pristine Co(0001), reaction [C2H3O2]* + MoO2Cl2 → Cl* + [C2H3O2]MoO2Cl* at a full inhibitor layer of acetic acid (bound by AcOH → C2H3O2* + ½ H2; 6.8 per nm²), 1.47 nm² periodic slab, gas held at 10 Pa by transition-state theory on optB88-vdW//r2SCAN+rVV10 (remark: not checked against measurements; no saddle was found; the adsorbed precursor is ionized, so this holds only at about one per cell; the product can fall back, so it assumes a further step that takes 1 s; the products lie above the transition state; with estimated vibrations) → log10(net TOF / s⁻¹) at 250 °C, without competing reactions -11.2, log10(net TOF / s⁻¹) at 400 °C, without competing reactions -11.7, log10(net TOF / s⁻¹) at 550 °C, without competing reactions -12.0
the sublimation In2(dmae)2(Me)4(s) → In2(dmae)2(Me)4(g), molecular crystal, space group Pccn, 4 formula units per primitive cell by r2SCAN+rVV10//rev-vdW-DF2 (remark: the same calculation in rev-vdW-DF2 missed its lab check on differences between like compounds) → electronic sublimation energy (no vibrational corrections) 127.2 kJ/mol, sublimation enthalpy at 298 K, estimated as the static lattice energy magnitude minus 2RT 122.3 kJ/mol
Cu at the Σ13 (510)[001] symmetric tilt grain boundary in bcc Mo, one solute atom per 0.76 nm² by r2SCAN meta-GGA (remark: only its sign was checked against measurements) → Rice-Wang embrittlement energy per solute atom, signed negative for embrittlers and positive for cohesion enhancers, solute not redistributed after cleavage -0.41 eV, change in work of separation per unit area (solute left in its as-cleaved position) -0.09 J/m2
formation of the TaF3(OH)⁺/F⁻ ion pair in electron collisions with free TaF4(OH) molecules by PBE0-D3(BJ)//ωB97X-D3(BJ) (remark: not checked against measurements) → E_th (thermochemical, 0 K) 9.64 eV
NiCl2(s) (space group R-3m), etch reaction NiCl2(s) + 2 Htfac(g) → Ni(tfac)2(g) + 2 HCl(g) (tfac = trifluoroacetylacetonate) by r2SCAN+rVV10 (remark: another spin state is close in energy) → overall ΔE per removed atom 1.84 eV
excess Mo atom dissolved in OSG (SiCOH) with 1 methyl : 3 Si, charge q = 0, average of all cells by r2SCAN meta-GGA (remark: not checked against measurements; the glass is a bond-switching model; a saddle is unconfirmed; a lower path may be missing) → E_m for migration 10 Å away from the lowest-energy site 2.33 eV
tetragonal BaTiO3 (space group P4mm), interstitial Cr by HSE06 hybrid DFT (remark: the perfect host is probably unstable at 0 K; a lower state may be missing; less sure for a partly filled d or f shell; the host's gap is unsure; this method missed its lab check) → E(3+/2+) - E_VBM 1.51 eV, E_CBM - E(3+/2+) 1.86 eV
amorphous InGaZnO4, O atom (bonded to 2 In and 1 Ga at 1.90 to 2.12 Å), defect-free quenched configuration #4 by HSE06 on r2SCAN geometries (remark: such values missed their lab check; a learned potential made the glass) → ¹⁷O C_Q 5.53 MHz
BBB* → B2* + B* on the Si-terminated CoSi2(111) surface by harmonic transition-state theory on optB88-vdW//rev-vdW-DF2 (remark: the same calculation in rev-vdW-DF2 missed its lab check on barriers; the saddle has no imaginary mode on a rigid slab; the surface itself rearranges; a lower path, on which other bonds change too, may exist) → log10 of the reverse rate coefficient in s⁻¹ per surface site at 300 °C, for unit coverages of the reacting species 4.6
Hf in place of one W atom 3.1 Å below the W(100) surface by r2SCAN+rVV10 on rescaled rev-vdW-DF2 geometries (remark: the same calculation in rev-vdW-DF2 missed its lab check on pure metals) → substitution energy of Hf for W relative to bulk Hf and bulk W -0.20 eV, energy change on moving the impurity to this site from an equivalent site 4.6 Å below the surface -0.39 eV
AlN, C at an interstitial site (C(i)) by r2SCAN meta-GGA (remark: the spin is unsure; a lower state may be missing) → m_loc(C), q = +1, PAW-sphere projection 0.17 Bohr magnetons, m_loc(C), q = 0, PAW-sphere projection 0.49 Bohr magnetons, m_loc(C), q = -1, PAW-sphere projection 0.23 Bohr magnetons
Si0.5Ge0.5(100)-(2×1), with one H on each dimer atom, etch step (*Ge)2(*SiH)GeH + H2O(g) + H2O(g) → (*Ge)2(*SiH)Ge(OH) + H2(g) + H2O(g) (H2O replacing H, with a second H2O as the proton's relay), 1.22 nm² cell by RPBE//r2SCAN+rVV10 (remark: r2SCAN+rVV10 missed its lab check on barriers; one random arrangement of the alloy) → activation energy from the adsorbed state 1.55 eV, apparent activation barrier relative to the separated reactants 1.68 eV, energy barrier of the back reaction from the adsorbed products 1.60 eV, largest cumulative energy rise from any state to a later one on the reaction and desorption pathway 1.68 eV
quartz (O2Si) (space group P3_221), N-for-O substitution adjacent to F at an interstitial site (N(O)–F(i)), lowest-energy structure taken separately for each charge by r2SCAN meta-GGA (remark: not checked against measurements) → defect relaxation volume for q = 0 12.6 Å^3, slope of the defect formation energy versus biaxial strain in the (001) plane (tensile positive) for charge state 0 -60 meV/%, dE_f/dε for uniaxial stress ∥ [100] (ε > 0 in tension, q = 0, min. over orientations) -40 meV/%, highest slope of formation energy vs. tensile strain among defect orientations, uniaxial stress along [100], charge 0 -4 meV/%
amorphous indium zinc oxide with an atomic In:Zn ratio of 2:1, interstitial H (charge 0; as H on metal; nearest metals Zn at 1.7 Å, In at 2.3 Å, Zn at 2.4 Å, Zn at 2.6 Å and In at 3.2 Å) by LAK on r2SCAN geometries (remark: not checked against measurements; a learned potential made the glass; the structure isn't a minimum in HSE06; this form is never the stable one in HSE06) → second-moment width √M_2 of the full In, Ga and H ESR hyperfine envelope 19.5 mT, square root of the second central moment of the full EPR spectrum due to In, Ga and H hyperfine interactions without the nucleus contributing most 13.7 mT, spin-density participation ratio normalised to a cell of about 170 atoms 0.047
amorphous HfO2 with 6.7 OH/nm², reaction [C6H5N]H* + HfCp(NMe2)3 → [C6H5N]Hf(C5H5)(NMe2)2* + HNMe2 (HfCp(NMe2)3 = (cyclopentadienyl)tris(dimethylamido)hafnium) at a full inhibitor layer of aniline (bound by aniline + OH* → C6H6N* + H2O; 4.2 per nm²), less one molecule per cell,, supercell area of 1.19 nm² by r2SCAN+rVV10 (remark: an unconfirmed saddle; one patch of a glass that a learned potential made) → Bader net atomic charge of the reacting H at the saddle point 0.43 e, Bader net atomic charge of the reacting Hf at the saddle point 2.35 e
(Y,Ce):Hf0.5Zr0.5O2, tetragonal P42/nmc, 12.5% Y plus 6.25% Ce cation-site substitution with compensating vacancies on 3.12% of O sites, fully relaxed, single Hf13Zr13Y4Ce2O62 SQS by r2SCAN meta-GGA (remark: the same calculation in r2SCAN+rVV10 missed its lab check; the polar phase is strongly distorted; a more distorted form of the stress-free polar phase is lower; the tetragonal cell is distorted, and is tetragonal only on average; nearer to cubic than to tetragonal) → energy difference from the polar Pca2_1 phase, E − E(Pca2_1) -35.7 meV per formula unit
hexagonal La2O3, Bi-for-La substitution (BiLa) by r2SCAN meta-GGA → Bader charge on Bi for defect charge state q = 0 1.84 e, Bader charge on Bi for defect charge state q = -2 0.69 e, Bader charge on Bi for defect charge state q = -3 0.17 e, Bader charge on Bi for defect charge state q = -4 -0.34 e
gaseous SiH2Ph⁺, singlet, cation of: dihydrido(phenyl)silicon by ωB97X-D3(BJ) → q_Hirshfeld(Si) 0.69 e, net Hirshfeld charge on each monatomic H ligand of the central Si 0.00 e, Hirshfeld charge on the phenyl ligand 0.31 e
ZB GaN containing 25% boron (cation basis), fully relaxed, single Ga36B12N48 SQS by DFT-LDA (remark: not checked against measurements) → ΔE vs. wurtzite (B4) 10.7 meV per formula unit
Sn-substituted α-PbO2-type TiO2 (4 Sn_Ti per 8 f.u.), disorder modeled by one quasirandom supercell at zero stress by DFT (PBEsol) (remark: the same calculation in r2SCAN+rVV10 missed its lab check; these methods wrongly put other TiO2 phases below rutile; the α-PbO2-type cell's phonons weren't tested) → energy difference ΔE relative to the rutile structure -14.3 meV per formula unit
short-circuited Ta(110)/wurtzite GaN(0001)/Ta(110) capacitor, 8 cation planes thick, bcc Ta strained to fit the film, single domain by r2SCAN+rVV10 (remark: not checked against measurements) → lowest eigenvalue of the in-plane strain tensor of the electrode matched to the film (tension positive) -3.4 %, electrode ε_1 (higher principal value, matched to film, tensile +) -1.4 %
clean RuAl(110), C atom (in CO; bonded to O, and to 2 Ru and Al of the surface) of reacted Mo(CO)6 (split into C5MoO5 (on Al and Ru) and CO (on Al and Ru)), coverage 1.00 × 10¹⁴ cm⁻² by r2SCAN ΔSCF on r2SCAN+rVV10 geometries (remark: not checked against measurements; other products may be lower) → C 1s core-level shift (work function of the adsorbate-free surface added) with respect to C bound to O and Mo in gaseous molybdenum hexacarbonyl -3.16 eV, initial-state part of the C 1s shift (relative to C bonded to O and Mo in gaseous hexacarbonylmolybdenum, after adding the adsorbate-free surface's work function) -0.36 eV, final-state (screening) part of the C 1s shift (relative to C bonded to O and Mo in gaseous hexacarbonylmolybdenum, after adding the adsorbate-free surface's work function) -2.80 eV
pair of neutral K and Hg atoms in vacuum, lowest-energy electronic solution found, vs. two non-interacting atoms by scalar-relativistic Hartree-Fock (remark: not checked against measurements) → interaction energy at a separation of 0.3 Å 8748.0 eV, interaction energy at a separation of 0.35 Å 5895.8 eV, interaction energy at a separation of 0.4 Å 4083.0 eV, interaction energy at a separation of 0.45 Å 2896.0 eV, interaction energy at a separation of 0.5 Å 2108.5 eV, interaction energy at a separation of 0.6 Å 1196.8 eV
amorphous Al2O3 with 7.2 OH/nm², inhibitor layer of methanethiol (bound by MeSH + OH* → CH3S* + H2O), supercell area of 1.11 nm² by ωB97M-V//r2SCAN+rVV10 (remark: r2SCAN+rVV10 missed its lab check on layers' densities and losses; one patch of a glass that a learned potential made; the full layer is unfavourable at 200 °C and 100 Pa; the slab has a lower form) → full-layer coverage, until sites run out or further molecules gain over 0.5 eV less than the first 5.4 molecules per nm²